Computed values

- KCeSiS4 [P21]: r²SCAN+rVV10 and HSE06 elastic constant (C11) 64.1 GPa, elastic constant (C12) 12.6 GPa, elastic constant (C13) 15.6 GPa, elastic constant (C22) 54.0 GPa, elastic constant (C23) 10.4 GPa, elastic constant (C33) 41.9 GPa
- RbAg₃Cd(CN)₆ [#149]: r2SCAN elastic constant (C11) 21.1 GPa, elastic constant (C12) 16.7 GPa, elastic constant (C13) 38.6 GPa, elastic constant (C33) 111 GPa, elastic constant (C44) 11.8 GPa, elastic constant (C15) -3.3 GPa
- BiTeO4 [C2]: r2SCAN elastic constant (C46) 4.1 GPa
- Nb₂FeNiSn₂ [#122]: r2SCAN elastic constant (C11) 302 GPa, elastic constant (C12) 94.3 GPa, elastic constant (C13) 94.6 GPa, elastic constant (C33) 305 GPa, elastic constant (C44) 70.7 GPa, elastic constant (C66) 67.2 GPa
- La2WO6 [Pmn21]: r2SCAN elastic constant (C44) 43.8 GPa, elastic constant (C55) 59.9 GPa, elastic constant (C66) 41.0 GPa
- Sc₂TeO₆ (scandium tellurate) [#150]: r2SCAN elastic constant (C11) 271 GPa, elastic constant (C12) 115 GPa, elastic constant (C13) 130 GPa, elastic constant (C33) 225 GPa, elastic constant (C44) 81.5 GPa, elastic constant (C14) -1.5 GPa
- Nd₄FeOS₆ [#186]: r²SCAN and HSE06 elastic constant (C11) 125 GPa, elastic constant (C12) 66.5 GPa, elastic constant (C13) 50.7 GPa, elastic constant (C33) 146 GPa, elastic constant (C44) 20.7 GPa
- Mg₂VO₃(PO₄) [#8]: r2SCAN elastic constant (C11) 151 GPa, elastic constant (C12) 74.0 GPa, elastic constant (C13) 90.1 GPa, elastic constant (C22) 177 GPa, elastic constant (C23) 102 GPa, elastic constant (C33) 205 GPa
- Cu₂MgSiSeS₃ [#8]: r2SCAN elastic constant (C46) -0.2 GPa
- Y₆MnSi₂S₁₄ [#143]: r²SCAN and PBEsol+U elastic constant (C11) 126 GPa, elastic constant (C12) 42.2 GPa, elastic constant (C13) 58.1 GPa, elastic constant (C33) 85.8 GPa, elastic constant (C44) 44.9 GPa, elastic constant (C14) 1.9 GPa
- Nb₃Sb(PO₄)₆ [#146]: r2SCAN elastic constant (C15) -3.0 GPa
- Ge(SO₄)₂ (germanium(IV) sulfate) [#146]: r2SCAN elastic constant (C15) -1.1 GPa
- ordered ZnGeAs₀.₅P₁.₅ [#5]: r2SCAN elastic constant (C44) 65.9 GPa, elastic constant (C55) 46.8 GPa, elastic constant (C66) 67.3 GPa, elastic constant (C15) -15.5 GPa, elastic constant (C25) 0.9 GPa, elastic constant (C35) 14.7 GPa
- ordered Sr₀.₅Ca₁.₅CuO₃ [#8]: r²SCAN and HSE06 elastic constant (C46) 14.4 GPa
- In₃AsTeSe₂ [#8]: r²SCAN+rVV10 and r²SCAN elastic constant (C44) 19.5 GPa, elastic constant (C55) 17.2 GPa, elastic constant (C66) 11.6 GPa, elastic constant (C15) 0.0 GPa, elastic constant (C25) 5.5 GPa, elastic constant (C35) -6.6 GPa
- Sr₄GeP₄ [#218]: r²SCAN+rVV10 and r²SCAN elastic constant (C11) 105 GPa, elastic constant (C12) 27.4 GPa, elastic constant (C44) 29.6 GPa